Computed values

We ran DFT (PBEsol) on a (10-10) slab of trigonal Fe2Co3Ga (P-3m1, No. 164) (6.9 Å thick film) and found that its near-Fermi-level density of states (DOS, window half-width ≈ 0.2 eV) is 0.735 states/eV per atom and its maximum local spin moment is 2.919 Bohr magnetons. When an Au dopant on a Mo site (AuMo) in monoclinic SrMoO4 (C2/c, No. 15) (1 out of 4) is calculated with DFT (PBEsol), the M_tot per cell is 3 Bohr magnetons and the maximum local spin moment is 0.626 Bohr magnetons. When As substituting for Sn in KSnH (P-1) (1 in 12) is calculated with DFT (r2SCAN), the energy of substitution is 0.26 eV. We ran DFT (PBEsol) on the neutral B self-interstitial (B_i) in tetragonal Nb2FeB2 (P4/mbm, No. 127) (30-atom simulation cell) and found that its maximum host-atom displacement is 0.214 Å. When tetragonal In9Sn2Bi (P4/mmm, No. 123) is calculated with MVS, the near-Fermi-level density of states (DOS, window half-width ≈ 0.4 eV) is 0.477 states/eV per atom. We ran DFT (r2SCAN) on the (100) surface of PdAuAg (C2) (4.6 Å film) (remark: doubtful) and found that its work function Φ is 5.07 eV. We ran optB88-vdW on a Cd dopant on an In site (CdIn) in trigonal Mg6RhIn2 (P31m, No. 157) (1 out of 12) (remark: doubtful) and found that its near-Fermi-level density of states (DOS, window half-width ≈ 0.4 eV) is 0.363 states/eV per atom. When a (100)-cut slab of PdCuGa (roughly 8 Å in thickness, outermost Cu sites occupied by Pt) is calculated with DFT (PBEsol), the ⟨dNN⟩ is 2.530 Å, the out-of-plane distance between the outermost atoms is 6.566 Å and the first-neighbor distance from a substitutional site to the film's host atoms is 2.478 Å.